First-principles data

NTi, uniaxial [111] strain of -3.6%, laterally clamped | MEAM (force field) | wavenumber of the lowest-lying optical phonon at the Brillouin zone centre (negative if imaginary): 485.3 cm⁻¹